Simulation summary

When a Zr substitutional on La next to a F substitutional on O in hexagonal lanthanum oxide (charge +1, spin 1/2, on the O site with 6 La at a mean 2.73 Å, about C1 symmetry, nucleus: La with 7 O at 2.31 to 2.80 Å, 3.73 Å from the atom with the most spin) is calculated with PBEsol on HSE06 geometries (remark: hardly checked against measurements for such a metal; the isotropic part lacks core polarization), the ¹³⁹La isotropic hyperfine coupling constant is 50.8 MHz and the b(¹³⁹La) (A∥ = a_iso + 2b) is -0.84 MHz.